First-principles data

HSE06 run on K2S3 (space group Cmc21), +1.6% uniaxial strain along [100] finished: calculated direct band gap = 2.310 eV
rVV10 run on Xe (space group Fm-3m) finished: effective mass of electrons = 0.35 m₀